Calculated properties

| formula | space group | system | theory | remark | result |
|---|---|---|---|---|---|
| CuCdAlSe3 | Cm | - | PET-MAD-S 1.6 (machine-learned potential) | - | ΔH_f -0.7 eV atom⁻¹ |
| ordered Zn0.5Cd0.5P2 | Pc | - | MS1 | - | calculated E_g^dir 2.228 eV |
| CsSn2F5 | I4/mmm | cell parameters taken from CsPb2F5 | DFT-PBEsol | - | frequency of the lowest Γ-point optical mode (negative values denote imaginary frequencies) -189.2 cm^-1; orientationally averaged electronic relative permittivity ε_r,∞ 3.627; static refractive index n(0) averaged over directions 1.905; birefringence Δn (n_e − n_o) -0.168 |
| CsRbSr2Bi2 | P4mm | - | DFT-PBEsol | - | compression modulus 15 GPa |
| CdAlSbSe | R3m | -2% isotropic strain within the (0001) plane | optB88-vdW | without LO-TO splitting | highest-frequency Γ mode without LO–TO splitting 336 cm^-1 |
| In2Ga2AsSb3 | P-4m2 | - | DFT-HSE06 | without LO-TO splitting | highest-frequency Γ mode without LO–TO splitting 223 cm^-1 |
| CdSc3O | Pm-3m | - | DFT-HSE06 | - | compression modulus 104 GPa |
| Cs2PoCl6 | Fm-3m | - | DFT-PBEsol | - | compression modulus 10 GPa |
| Sc2IrPd | P4/mmm | - | MACE-MPA-0 (machine-learned potential) | without LO-TO splitting | highest-frequency Γ mode without LO–TO splitting 266 cm^-1 |
| Ca2La4Hf2ON | I4/mmm | - | DFT-PBEsol | - | DOS near E_F (about ±0.2 eV) 1.191 states/eV per atom; arithmetic mean of the Voigt and Reuss shear moduli 33.71 GPa; polycrystalline Young's modulus (Hill) 85.64 GPa; stiffness matrix element C11 110.2 GPa; stiffness matrix element C12 40.03 GPa; stiffness matrix element C13 40.03 GPa |
| K2HgBrCl3 | Cm | - | PET-OMat-S+D3(BJ) (machine-learned potential) | - | compression modulus 13 GPa |
| LuScV2O8 | I-4 | - | r2SCAN+D3(BJ)-ATM | - | orientationally averaged electronic relative permittivity ε_r,∞ 5.213; static refractive index n(0) averaged over directions 2.283; birefringence Δn (n_e − n_o) -0.139 |